## AlIrTi [P-62m]
MACE-MPA-0 (machine-learned potential) results
E_f: -0.9 eV/atom

## YRh3Sn2 [P6mm]
DFT-HSE06 results
E_f: -0.9 eV/atom

## half-Heusler BiRhTi
RPA@r²SCAN results
E_f: -0.6 eV/atom

## InAlSc2YN5 [Cm]
DFT-r2SCAN results
E_f: -1.4 eV/atom

## InRhIrTi [I-4m2]
rSCAN results
E_f: -0.7 eV/atom

## GaInZnTe4 [I-4]
rev-vdW-DF2 results
E_f: -0.5 eV/atom

## La6Sb2Se3S [C2]
BLYP results
remark: doubtful: it includes the strain energy of another functional's geometry
E_f: -1.8 eV/atom

## IrCuZnGa [I-4m2]
DFT-PBEsol results
E_f: -0.2 eV/atom

## AuBiF6 [Fm-3m]
DFT-PBEsol results
remark: doubtful: a missing or small moment may come from starting with too little spin, or none
E_f: -1.6 eV/atom

## Tl5Cl2Br3 [C2/m]
rVV10 results
remark: doubtful: it includes the strain energy of another functional's geometry
E_f: -1.1 eV/atom

## Cu2RuV [P4/mmm]
SOGGA results
E_f: 0.0 eV/atom

## BaSr5S2Se4 [C2/m]
DFT-r2SCAN results
E_f: -2.4 eV/atom